First-principles data

HSE06+D3 run on stannite Cu2ZnGeS4 in I-42m finished: E_form = -0.57 eV per atom
r2SCAN meta-GGA run on RbNaPrNbO₅ in P4/nmm finished: E_form = -2.89 eV per atom
r²SCAN+rVV10 run on CoB12S11O54 in P1 finished: E_form = -1.72 eV per atom
r²SCAN+rVV10 run on Ba2SnTe3 in C2/c finished: E_form = -1.45 eV per atom
HSE06 hybrid DFT run on Na8Tl7Ni8GeF48 in C2 finished: E_form = -2.33 eV per atom
HSE06 hybrid DFT run on BaNd2NiO5 in Immm finished: E_form = -2.84 eV per atom
r2SCAN meta-GGA run on Ti2Fe3Ge in P63/mmc finished: E_form = -0.38 eV per atom
r²SCAN+rVV10 run on Hf₂NbIn in Cmcm finished: E_form = -0.18 eV per atom
r2SCAN meta-GGA run on beta-silver gallate finished: E_form = -1.32 eV per atom
r2SCAN meta-GGA run on FeRh₄Si₂ in Pnma finished: E_form = -0.58 eV per atom
HSE06 hybrid DFT run on Ga4TiO8 in C2/m finished: E_form = -2.25 eV per atom
HSEsol run on Cu₈CdBe₁₅Ga₈Te₃₂ in P4̄ finished: E_form = -0.43 eV per atom
r²SCAN+rVV10 run on ordered Hf₀.₂₅Zr₀.₇₅N in Pm3̄m finished: E_form = -2.00 eV per atom
r2SCAN meta-GGA run on Zr₃Ni₆Al₂ in Im3̄m finished: E_form = -0.57 eV per atom
r2SCAN meta-GGA run on CaHfRu₆B₄ in Pmmm finished: E_form = -0.41 eV per atom
r²SCAN+rVV10 run on TmAl in Cmcm finished: E_form = -0.44 eV per atom
r2SCAN meta-GGA run on Sc4Ni3Ru in Im-3m finished: E_form = -0.52 eV per atom
r2SCAN meta-GGA run on YPdGa₂ in Cmcm finished: E_form = -0.86 eV per atom
HSE06 hybrid DFT run on BaTi(AsO₄)₂ in C2/m finished: E_form = -2.19 eV per atom
r2SCAN meta-GGA run on MnFe3Ni6 in P21/m finished: E_form = -0.13 eV per atom
r2SCAN meta-GGA run on silver zinc phosphate in P6₃ finished: E_form = -1.77 eV per atom
r²SCAN+rVV10 run on Ag₁₂Zn₁₁In₁₂WSe₃₆ in Cm finished: E_form = -0.53 eV per atom
r2SCAN meta-GGA run on Dy₂Ru₂Be in Immm finished: E_form = -0.41 eV per atom
r²SCAN+rVV10 run on Ho₁₀SbTe₁₁ in P1̄, spin polarisation off finished: E_form = -1.60 eV per atom
r2SCAN meta-GGA run on CaB₂C₆ in Fmm2 finished: E_form = -0.20 eV per atom
r²SCAN+rVV10 run on Hg₇Cd₁₆RhSe₁₆S₈ in P1 finished: E_form = -0.53 eV per atom
r2SCAN meta-GGA run on TmCoSi in P4/nmm finished: E_form = -0.74 eV per atom
r2SCAN meta-GGA run on TiAlGe in Cmcm finished: E_form = -0.45 eV per atom
r2SCAN meta-GGA run on BaSBr in P2₁/c finished: E_form = -2.02 eV per atom
r2SCAN meta-GGA run on Mo2Be3B2 in C2/m finished: E_form = -0.35 eV per atom
r2SCAN meta-GGA run on hexagonal diamond elemental silicon finished: E_form = 0.01 eV per atom
HSE06 hybrid DFT run on Mg2CdS3 in Cmc21 finished: E_form = -1.31 eV per atom